First-principles data

[r2SCAN] Ca5Pb3Zr8O24 (R3): net moment = 0.00 μB per atom
[r2SCAN] GaGe2Si4As (Pmm2): net moment = 0.00 μB per atom